* am-InGaZnO<sub>4</sub>, Zn atom (bonded to 4 O; 3.65 Å from the defect) at an O vacancy holding one H (charge +1; as H on metal; the missing O was bonded to 1 Ga and 2 Zn; nearest metals Zn at 1.9 Å, Zn at 2.1 Å, Ga at 2.1 Å, Zn at 2.8 Å and In at 3.3 Å): r²SCAN (remark: not checked against measurements; a learned potential made the glass; includes a lasting rearrangement of the glass; without the cell's charged background, about 0.2 eV higher per unit of positive charge; with the core hole its sign may differ) initial-state Zn 1s binding-energy shift (relative to its element's mean in the defect-free film) 0.23 eV, initial-state Zn 1s binding-energy shift (relative to the same atom without the defect) -0.03 eV